Computed values

compound, space group, case, functional, remark, result
monoclinic Ca3IrO6(10-1) slab, "P2_1/c, #14", terminated by O over O, r2SCAN, -, sphere-integrated magnetisation of the outermost iridium atoms 0.99 μB
Y2Te3, R-3m, interstitial Li, HSE06, -, (+/0) CTL above the VBM 1.47 eV; (+/0) CTL below the CBM 0.04 eV
olivine-type Ca2SiS4, -, -, r²SCAN with HSE06 band edges, only lower bounds, p-type pinning energy E_pin(p) − E_VBM 0.18 eV; n-type doping limit (E_CBM − EF) 0.98 eV
rhombohedral Ta2CoAl3(01-12) slab, "R-3m, #166", terminated by Ta over CoAl, r2SCAN, -, vacuum work function 3.91 eV
cubic K4SrU3O12(100) slab, "Im-3m, #229", "terminated by a half-occupied layer of K4O2 over O, from the bulk band edges", r2SCAN, -, VBM depth below vacuum 4.22 eV
AlN, -, vacant Al site paired with a Ca-for-Al substitution, PBE0, the host may rearrange around Ca_Al–v_Al(0); the host may rearrange around Ca_Al–v_Al(-1); Ca_Al–v_Al can rearrange into a lower defect, (0/-) CTL above the VBM 2.46 eV
orthorhombic TlVO(SO4)2, "P2_12_12_1, #19", "vacant O site, 4a site, fractional coordinates 0.05, 0.59, 0.36, growth limit where the defect forms most readily", r²SCAN with HSE06 band edges, further charges may be stable, formation energy ΔEf with the Fermi level at the center of the bandgap 0.52 eV
monoclinic Mg2Mn(PO4)2, "P2_1/c, #14", -, r²SCAN+U, -, nearest-neighbour bond length d(P–O) 1.53 angstrom; nearest-neighbour bond length d(Mg–O) 1.96 angstrom; nearest-neighbour bond length d(Mn–O) 2.13 angstrom
tetragonal AgMg2InS4(110) slab, "I-42m, #121", "terminated by AgInS2 over Mg2S2 and, on the other side, terminated by Mg2S2 over AgInS2", r2SCAN, -, mean surface energy γ 0.58 J m-2; occupied surface-state energy relative to the VBM 0.31 eV; mean tensile surface stress averaged over in-plane directions 0.1 N/m
orthorhombic Si2N2O, -, "In interstitial migration, q=+1", HSE06, -, Em along [0 0 1] 0.82 eV
tetragonal Ag2BeGeSe4, "I-4, #82", antisite Ge on the Be sublattice, DD-RSH-CAM, further charges may be stable, (2+/0) CTL above the VBM 1.12 eV; (2+/0) CTL below the CBM 0.94 eV
cubic perovskite BaNbO3, Pm-3m, "Ba and Nb on each other's sites, charge: 0", r2SCAN, "ends as another defect, in which an exchanged atom lies far from the site that it was given", energy cost of swapping two nearby atoms 8.05 eV
ScF3, Pm-3m, "neutral Sc vacancy, Sc-rich", r2SCAN, -, formation energy without structural relaxation 21.80 eV; change in net magnetisation 1 μB
wolframite-type GaTaO4(111) slab, -, "terminated by O over O and O, from the bulk band edges", r2SCAN, -, VBM depth below vacuum 7.94 eV
monoclinic Ba2SiSe4, "P2_1/m, #11", "Si self-interstitial, Δμ at the growth limit of lowest defect ΔHf", r²SCAN+rVV10 with HSE06 band edges, -, formation energy E_f of the defect with charge -2 for a Fermi level at the top of the valence band 7.38 eV
orthorhombic RbLiO(101) slab, "Pnma, #62", terminated by 2 Rb over O, r2SCAN, -, surface formation energy 0.40 J m-2